Calculated properties

| crystal | symmetry | theory | mean bond length between the Ir site and its 6 nearest neighbours [angstrom] |
|---|---|---|---|
| Ir2Cl3Br3 | Pm | PBE+D3(BJ) | 2.435 |